{"compound": "the aqueous cleavage of the Si-N bond of Si(NH2)2(OH)-NHSiH3 (a cluster model of silicon nitride) by HCl", "system": "3 further explicit waters, etchant at 1 mol/L, its parts already together, associative path", "method": "PBE0-D3(BJ)/SMD//B3LYP-D4", "remark": "this method missed its lab check; the change with temperature is unreliable; probably overstates the barrier, as another protonated group would leave first; ωB97M-V's Si-N barriers are far below those from measured etch rates", "log10 of the Eyring rate per bond in s⁻¹ (80 °C, 1 mol/L of preassociated etchant)": -3.3}